Crystal & System & Method & Remark & Energy of the crystal that it was cut from relative to the bulk α (corundum, R-3c) phase [meV per cation] \\
\hline
unsupported (001) nanosheet of 4 cation layers taken from the θ polymorph of Al$_{2}$O$_{3}$ (C2/m) & indexed with a = 11.8 Å, b = 2.9 Å, c = 5.6 Å, no adsorbates & r²SCAN+rVV10 & not checked against measurements & 76.9 \\